Calculated properties

bare germanium (001) wafer surface, 2×1 reconstructed, reaction Si2H6(g) → Si2H5* + H* (dissociative adsorption; Si2H5 goes to the Ge atom and H to the B atom) at the two atoms of one dimer (bare Ge and bare B), 2.56 nm² surface cell | RPBE//r2SCAN+rVV10 (remark: not checked against measurements) | adsorption energy before reaction (negative if bound) 0.41 eV | reaction energy (from the separated reactants to the product, at the best site found) -0.96 eV